Within r²SCAN molecular dynamics, the recoil ejection of Al from the surface of O/Al(110) at a coverage of 1.1 atoms/nm² (Al given 5.551 eV along the outward surface normal, 6 Al-Al and 1 Al-O bonds to the rest of the surface, Δz = 0.43 Å below the highest atom, 0.90 nm² cell, 0 K, single run) is found to have a greatest force pulling the Al back of 1.72 eV/Å, a rise of the Al at the greatest force of 2.40 Å, an angle of its flight from the normal (as the Al comes clear) of 30 degrees, a kinetic energy of its lateral motion (as the Al comes clear) of 0.20 eV, a kinetic energy of the slab (as the Al comes clear) of 0.43 eV and a largest displacement in the slab (as the Al comes clear) of 1.31 Å.